Within LAK on r²SCAN geometries, rutile GeO2 (P42/mnm) with F on 2.08% of the O sites (1.5×10²¹ cm⁻³) (periodic array of neutral dopants, at the undoped r2SCAN lattice, no spin-orbit coupling) (remark: not checked against measurements) is found to have a Fermi level above the conduction band edge of 1.236 eV. Within binary-encounter-Bethe (BEB) theory on G0W0 levels//ωB97X-D3(BJ), gaseous SnCl3(O2CH) (name: trichloro(formato)tin) (remark: this method missed its lab check) is found to have a peak total electron-impact ionization cross section of 17.7 Å². Within HSE06 on r²SCAN geometries, a Ga atom (bonded to 5 O; 3.09 Å from the defect) at an O vacancy with one H 4.2 Å away (charge -1; as H on metal; the missing O was bonded to 2 In and 1 Zn; the metals nearest to the vacant site are In at 1.6 Å, In at 1.8 Å, Zn at 2.2 Å, Zn at 2.6 Å and In at 3.4 Å) in a-InGaZnO4 (low density, 5.24 g/cc) (remark: such values missed their lab check; a learned potential made the glass; metals trap two of the electrons, and in HSE06 such forms are almost never as stable as charge +1) is found to have a quadrupole coupling C_Q of ⁷¹Ga of 12.8 MHz. Within binary-encounter-Bethe (BEB) theory on G0W0 levels//ωB97X-D3(BJ), gaseous AlMe2(dmae) (name: (2-dimethylaminoethoxo)dimethylaluminium) (remark: not checked against measurements) is found to have a total electron-impact ionization cross section at 10 eV of 0.146 Å², a total electron-impact ionization cross section at 12 eV of 0.970 Å², a total electron-impact ionization cross section at 15 eV of 3.35 Å², a total electron-impact ionization cross section at 20 eV of 8.81 Å², a total electron-impact ionization cross section at 30 eV of 16.9 Å² and a total electron-impact ionization cross section at 50 eV of 23.6 Å².